Calculated properties

According to PBEsol on rescaled r2SCAN geometries, interstitial P in Rh (Fm-3m) (under 1 bar each of PH3 and H2, if no compound forms) (remark: not checked against measurements) has a log10 of the equilibrium concentration of dissolved P in atoms per host atom at 100 °C of -11.4, a log10 of the equilibrium concentration of dissolved P in atoms per host atom at 400 °C of -6.2 and a log10 of the equilibrium concentration of dissolved P in atoms per host atom at 800 °C of -3.6.
At the PBEsol on rescaled r2SCAN geometries level, P(i) in Al3Sc (Pm-3m, no. 221) (under 1 bar of P2, if no compound forms) (remark: not checked against measurements) shows a log10 of the equilibrium concentration of dissolved P in atoms per host atom at 100 °C of -15.3, a log10 of the equilibrium concentration of dissolved P in atoms per host atom at 400 °C of -10.4 and a log10 of the equilibrium concentration of dissolved P in atoms per host atom at 800 °C of -8.1.
At the r2SCAN+rVV10 on rescaled r2SCAN geometries level, P(i) in RuAl (Pm-3m, no. 221) (under 1 bar each of PH3 and H2, if no compound forms) (remark: not checked against measurements) shows a log10 of the equilibrium concentration of dissolved P in atoms per host atom at 100 °C of -35.3, a log10 of the equilibrium concentration of dissolved P in atoms per host atom at 400 °C of -19.4 and a log10 of the equilibrium concentration of dissolved P in atoms per host atom at 800 °C of -11.9.
According to RPBE on rescaled r2SCAN geometries, interstitial P in Ir (Fm-3m) (under 1 bar each of PH3 and H2, if no compound forms) (remark: not checked against measurements; the small cell strains the interstitial, raising its energy) has a log10 of the equilibrium concentration of dissolved P in atoms per host atom at 100 °C of -41.9, a log10 of the equilibrium concentration of dissolved P in atoms per host atom at 400 °C of -23.1 and a log10 of the equilibrium concentration of dissolved P in atoms per host atom at 800 °C of -14.3.
According to r2SCAN+rVV10 on rescaled r2SCAN geometries, P(i) in W (Im-3m, no. 229) (under 1 bar of P2, if no compound forms) (remark: not checked against measurements) has a log10 of the equilibrium concentration of dissolved P in atoms per host atom at 100 °C of -69.8, a log10 of the equilibrium concentration of dissolved P in atoms per host atom at 400 °C of -40.8 and a log10 of the equilibrium concentration of dissolved P in atoms per host atom at 800 °C of -27.3.